Task: estimate the DFT (r2SCAN) result for an O atom (of a hydroxyl; neighbours Zn at 2.01 Å (which has 4 O), In at 2.28 Å (6 O), In at 2.30 Å (5 O); H at 0.987 Å; 0.99 Å from the defect) at interstitial H (charge +1; as a hydroxyl; nearest metals Zn at 2.4 Å, In at 2.6 Å, In at 2.7 Å, Zn at 2.9 Å and Zn at 3.0 Å) in amorphous InGaZnO4 (cooled at 3 K/ps) (remark: such values missed their lab check; a learned potential made the glass).
Answer: quadrupole coupling C_Q of ¹⁷O -5.00 MHz and field-gradient asymmetry η 0.29

Q: What does LAK on r²SCAN geometries give for an O atom (bonded to 2 Ga and 1 Zn; 3.12 Å from the defect) at an O vacancy (charge +2; the missing O was bonded to 3 Ga and 1 Zn; nearest metals Ga at 1.9 Å, Zn at 2.4 Å, Ga at 2.4 Å, Ga at 2.5 Å and Ga at 3.2 Å) in a-Ga-Zn-O (cation ratio Ga:Zn = 5:1) (remark: such values missed their lab check; a learned potential made the glass)?
A: The quadrupole coupling C_Q of ¹⁷O is 4.98 MHz.

Task: estimate the DFT (r2SCAN) result for an O atom (bonded to 3 In; 3.07 Å from the defect) at an O vacancy holding two H (charge 0; as two H on metals; the missing O was bonded to 2 In, 1 Ga and 1 Zn; nearest metals Zn at 1.9 Å, Ga at 2.1 Å, In at 2.5 Å, In at 3.1 Å and In at 3.6 Å) in amorphous In-Ga-Zn oxide (In:Ga:Zn = 3:2:1) (remark: such values missed their lab check; a learned potential made the glass).
Answer: quadrupole coupling C_Q of ¹⁷O 4.58 MHz and field-gradient asymmetry η 0.44

Task: estimate the DFT (r2SCAN) result for an O atom (bonded to 4 In; 3.81 Å from the defect) at an O vacancy holding one H (charge +1; as H on metal; the missing O was bonded to 3 In and 1 Zn; nearest metals Zn at 2.0 Å, In at 2.2 Å, In at 2.2 Å, In at 2.7 Å and Zn at 3.3 Å) in a-In-Zn-O (cation ratio In:Zn = 1:1) (remark: such values missed their lab check; a learned potential made the glass).
Answer: quadrupole coupling C_Q of ¹⁷O -1.62 MHz and field-gradient asymmetry η 0.19

Q: What does r²SCAN with semicore states give for an O atom (bonded to 2 Ga and 1 Zn at 1.85 to 1.92 Å) (the 3rd highest in coupling of 3 such) in amorphous mixed oxide of indium, gallium and zinc in the atomic proportions 1:3:2 (quenched structure 7, no defects) (remark: such values missed their lab check; a learned potential made the glass)?
A: The quadrupole coupling C_Q of ¹⁷O is 3.93 MHz.

Task: estimate the DFT (r2SCAN) result for an O atom (bonded to 1 Ga and 2 Zn; 2.99 Å from the defect) (the lower in coupling of 2 such) at an O vacancy holding one H (charge -1; as H on metal; the missing O was bonded to 2 Ga and 2 Zn; nearest metals Zn at 1.9 Å, Ga at 2.1 Å, Ga at 2.1 Å, Zn at 2.2 Å and Zn at 3.2 Å) in a-Ga-Zn-O (cation ratio Ga:Zn = 1:1) (remark: such values missed their lab check; a learned potential made the glass; metals trap two of the electrons, and in HSE06 such forms are almost never as stable as charge +1; the sign means little, as η is near 1).
Answer: quadrupole coupling C_Q of ¹⁷O -4.76 MHz and field-gradient asymmetry η 0.90

Q: What does r²SCAN with semicore states give for an O atom (bonded to 2 In and 1 Ga at 1.92 to 2.24 Å) in amorphous In-Ga oxide (In:Ga = 3:1) (defect-free, quenched sample 3) (remark: such values missed their lab check; a learned potential made the glass)?
A: The quadrupole coupling C_Q of ¹⁷O is 2.76 MHz.

Task: estimate the LAK on r²SCAN geometries result for an O atom (bonded to 3 In at 2.04 to 2.09 Å) in amorphous mixed oxide of indium, gallium and zinc in the atomic proportions 2:1:1 (quenched structure 3, no defects) (remark: such values missed their lab check; a learned potential made the glass).
Answer: quadrupole coupling C_Q of ¹⁷O 5.55 MHz

Task: estimate the LAK on r²SCAN geometries result for an O atom (bonded to 3 In and 1 Ga at 1.87 to 2.60 Å) in amorphous In-Ga-Zn oxide (In:Ga:Zn = 2:1:2) (defect-free, quenched sample 2) (remark: such values missed their lab check; a learned potential made the glass).
Answer: quadrupole coupling C_Q of ¹⁷O 2.19 MHz

Q: What does HSE06 on r²SCAN geometries give for an O atom (bonded to 4 Zn; 2.90 Å from the defect) at interstitial H (charge -1; as H on metal; nearest metals Zn at 1.7 Å, Zn at 1.7 Å, In at 2.6 Å, Zn at 2.8 Å and Zn at 3.0 Å) in a-In-Zn-O (cation ratio In:Zn = 1:3) (remark: such values missed their lab check; a learned potential made the glass; usually not the lowest form at this charge; includes a lasting rearrangement of the glass)?
A: The quadrupole coupling C_Q of ¹⁷O is 1.28 MHz.

Task: estimate the DFT (r2SCAN) result for an O atom (bonded to 1 In, 1 Ga and 1 Zn; 3.76 Å from the defect) at interstitial H (charge -1; as a hydroxyl; nearest metals Ga at 2.4 Å, Zn at 2.5 Å, Zn at 2.5 Å, Ga at 2.8 Å and In at 3.0 Å) in amorphous mixed oxide of indium, gallium and zinc in the atomic proportions 1:4:1 (remark: such values missed their lab check; a learned potential made the glass; it may ionize in a larger cell; metals trap two of the electrons, and in HSE06 such forms are almost never as stable as charge +1).
Answer: quadrupole coupling C_Q of ¹⁷O 5.25 MHz and field-gradient asymmetry η 0.29

Task: estimate the LAK on r²SCAN geometries result for an O atom (bonded to 1 In and 2 Ga; 2.69 Å from the defect) at an O vacancy (charge +2; the missing O was bonded to 2 Ga and 1 Zn; nearest metals Ga at 1.7 Å, Zn at 1.9 Å, Ga at 1.9 Å, Zn at 3.3 Å and In at 3.3 Å) in amorphous mixed oxide of indium, gallium and zinc in the atomic proportions 1:1:2 (remark: such values missed their lab check; a learned potential made the glass; the structure isn't a minimum in HSE06; includes a lasting rearrangement of the glass).
Answer: quadrupole coupling C_Q of ¹⁷O 5.82 MHz

Task: estimate the DFT (r2SCAN) result for an O atom (bonded to 4 Ga; to 3 Ga without the defect; 3.63 Å from the defect) at interstitial H (charge -1; as H on metal; nearest metals Ga at 1.7 Å, Ga at 1.8 Å, Ga at 2.3 Å, Ga at 2.8 Å and In at 3.3 Å) in a-In-Ga-O (cation ratio In:Ga = 1:5) (remark: such values missed their lab check; a learned potential made the glass; usually not the lowest form at this charge).
Answer: quadrupole coupling C_Q of ¹⁷O 2.10 MHz and field-gradient asymmetry η 0.73

Task: estimate the r²SCAN with semicore states result for an O atom (bonded to 3 Ga at 1.80 to 1.98 Å) in amorphous Ga2O3 (a-Ga2O3) (quenched structure 3, no defects) (remark: such values missed their lab check; a learned potential made the glass).
Answer: quadrupole coupling C_Q of ¹⁷O 4.83 MHz

Task: estimate the HSE06 on r²SCAN geometries result for an O atom (neighbours Zn at 1.99 Å (which has 3 O), In at 2.15 Å (6 O), In at 2.17 Å (6 O); 2.88 Å from the defect) at interstitial H (charge -1; as H on metal; nearest metals Zn at 1.6 Å, In at 1.8 Å, In at 3.0 Å, Ga at 3.2 Å and In at 3.2 Å) in amorphous mixed oxide of indium, gallium and zinc in the atomic proportions 4:1:1 (remark: such values missed their lab check; a learned potential made the glass; usually not the lowest form at this charge).
Answer: quadrupole coupling C_Q of ¹⁷O 2.78 MHz and field-gradient asymmetry η 0.68

Task: estimate the HSE06 on r²SCAN geometries result for an O atom (bonded to 3 In and 1 Zn; 2.88 Å from the defect) at an O vacancy holding two H (charge 0; as two H on metals; the missing O was bonded to 4 In; nearest metals In at 1.9 Å, In at 2.2 Å, In at 2.4 Å, In at 2.4 Å and Ga at 3.4 Å) in amorphous In-Ga-Zn oxide (In:Ga:Zn = 3:1:2) (remark: such values missed their lab check; a learned potential made the glass).
Answer: quadrupole coupling C_Q of ¹⁷O -1.86 MHz

Q: What does DFT (r2SCAN) give for an O atom (bonded to 2 In and 2 Ga; 3.77 Å from the defect) at an O vacancy holding one H (charge -1; as H on metal; the missing O was bonded to 2 In and 2 Ga; nearest metals Ga at 1.9 Å, Ga at 2.4 Å, In at 2.5 Å, In at 2.6 Å and In at 2.7 Å) in a-In-Ga-O (cation ratio In:Ga = 1:2) (remark: such values missed their lab check; a learned potential made the glass; metals trap two of the electrons, and in HSE06 such forms are almost never as stable as charge +1)?
A: The quadrupole coupling C_Q of ¹⁷O is -1.96 MHz and the field-gradient asymmetry η is 0.64.

Task: estimate the HSE06 on r²SCAN geometries result for an O atom (bonded to 1 In and 3 Zn; 2.79 Å from the defect) at an O vacancy holding one H (charge +1; as H on metal; the missing O was bonded to 1 In and 3 Zn; nearest metals Zn at 1.9 Å, Zn at 2.0 Å, In at 2.4 Å, Zn at 2.8 Å and Zn at 3.1 Å) in a-In-Zn-O (cation ratio In:Zn = 1:5) (remark: such values missed their lab check; a learned potential made the glass).
Answer: quadrupole coupling C_Q of ¹⁷O 3.34 MHz

Task: estimate the LAK on r²SCAN geometries result for an O atom (bonded to 2 Ga and 2 Zn; to 2 Ga and 1 Zn without the defect; 3.01 Å from the defect) at an O vacancy (charge 0; the missing O was bonded to 1 Ga and 2 Zn; nearest metals Ga at 1.5 Å, Zn at 1.6 Å, Zn at 2.6 Å, Ga at 2.9 Å and Zn at 3.7 Å) in amorphous mixed oxide of indium, gallium and zinc in the atomic proportions 1:3:6 (remark: such values missed their lab check; a learned potential made the glass; includes a lasting rearrangement of the glass).
Answer: quadrupole coupling C_Q of ¹⁷O 1.91 MHz

Q: What does r²SCAN with semicore states give for an O atom (bonded to 2 In and 1 Ga at 1.84 to 2.30 Å) in amorphous mixed oxide of indium, gallium and zinc in the atomic proportions 2:2:1 (quenched structure 1, no defects) (remark: such values missed their lab check; a learned potential made the glass)?
A: The quadrupole coupling C_Q of ¹⁷O is 5.18 MHz.

Task: estimate the HSE06 on r²SCAN geometries result for an O atom (bonded to 1 In, 1 Ga and 2 Zn; 3.46 Å from the defect) at interstitial H (charge +1; as a hydroxyl; nearest metals Zn at 2.5 Å, Zn at 2.5 Å, In at 2.7 Å, Zn at 2.7 Å and In at 3.0 Å) in amorphous mixed oxide of indium, gallium and zinc in the atomic proportions 2:1:3 (remark: such values missed their lab check; a learned potential made the glass).
Answer: quadrupole coupling C_Q of ¹⁷O -2.76 MHz

Q: What does DFT (r2SCAN) give for an O atom (bonded to 2 In and 1 Ga; 3.19 Å from the defect) at interstitial H (charge +1; as a hydroxyl; nearest metals Ga at 2.5 Å, In at 2.7 Å, Zn at 2.7 Å, In at 2.9 Å and Ga at 2.9 Å) in amorphous mixed oxide of indium, gallium and zinc in the atomic proportions 1:2:1 (remark: such values missed their lab check; a learned potential made the glass)?
A: The quadrupole coupling C_Q of ¹⁷O is -4.17 MHz and the field-gradient asymmetry η is 0.75.

Task: estimate the HSE06 on r²SCAN geometries result for an O atom (bonded to 1 In and 3 Zn; 3.71 Å from the defect) at interstitial H (charge +1; as a hydroxyl; nearest metals In at 2.5 Å, In at 2.7 Å, In at 2.7 Å, Zn at 2.8 Å and Zn at 3.0 Å) in amorphous mixed oxide of indium, gallium and zinc in the atomic proportions 5:1:6 (remark: such values missed their lab check; a learned potential made the glass).
Answer: quadrupole coupling C_Q of ¹⁷O -1.81 MHz

Task: estimate the LAK on r²SCAN geometries result for an O atom (neighbours Ga at 1.82 Å (which has 4 O), Ga at 1.87 Å (3 O), Zn at 2.04 Å (5 O); 3.13 Å from the defect) at an O vacancy (charge 0; the missing O was bonded to 1 Ga and 2 Zn; nearest metals Ga at 1.6 Å, Zn at 1.7 Å, Zn at 1.8 Å, In at 3.0 Å and Ga at 3.4 Å) in amorphous mixed oxide of indium, gallium and zinc in the atomic proportions 5:1:3 (remark: such values missed their lab check; a learned potential made the glass).
Answer: quadrupole coupling C_Q of ¹⁷O 5.37 MHz and field-gradient asymmetry η 0.24

Q: What does DFT (r2SCAN) give for an O atom (bonded to 1 Ga and 2 Zn; 2.92 Å from the defect) at an O vacancy holding one H (charge -1; as H on metal; the missing O was bonded to 2 Ga and 1 Zn; nearest metals Ga at 1.6 Å, Ga at 1.7 Å, Zn at 2.1 Å, Zn at 2.6 Å and Zn at 3.5 Å) in a-Ga-Zn-O (cation ratio Ga:Zn = 1:2) (remark: such values missed their lab check; a learned potential made the glass; metals trap two of the electrons, and in HSE06 such forms are almost never as stable as charge +1)?
A: The quadrupole coupling C_Q of ¹⁷O is 5.40 MHz and the field-gradient asymmetry η is 0.30.

Q: What does DFT (r2SCAN) give for an O atom (bonded to 4 In; 3.00 Å from the defect) at an O vacancy (charge 0; the missing O was bonded to 4 In; nearest metals In at 1.8 Å, In at 2.0 Å, In at 2.6 Å, In at 3.0 Å and In at 3.7 Å) in amorphous In2O3 (a-In2O3) (remark: such values missed their lab check; a learned potential made the glass; it may ionize in a larger cell)?
A: The quadrupole coupling C_Q of ¹⁷O is 3.59 MHz and the field-gradient asymmetry η is 0.53.

Task: estimate the r²SCAN with semicore states result for an O atom (bonded to 2 In and 1 Ga at 1.89 to 2.14 Å) in a-In-Ga-O (cation ratio In:Ga = 1:1) (quenched structure 4, no defects) (remark: such values missed their lab check; a learned potential made the glass).
Answer: quadrupole coupling C_Q of ¹⁷O 4.77 MHz

Q: What does LAK on r²SCAN geometries give for an O atom (bonded to 3 In; 3.39 Å from the defect) at an O vacancy (charge +2; the missing O was bonded to 4 In; nearest metals In at 2.1 Å, In at 2.4 Å, In at 2.6 Å, In at 2.6 Å and Zn at 3.4 Å) in amorphous mixed oxide of indium, gallium and zinc in the atomic proportions 10:1:1 (remark: such values missed their lab check; a learned potential made the glass)?
A: The quadrupole coupling C_Q of ¹⁷O is 4.13 MHz.